First-principles data

We ran DFT (r2SCAN) on Ti2HfTaC2N2 [Cm] (1 + 1 superlattice) and found that its mean Hf–neighbor distance (6 nearest neighbors) is 2.237 angstrom and its mean Ta–neighbor distance (6 nearest neighbors) is 2.206 angstrom.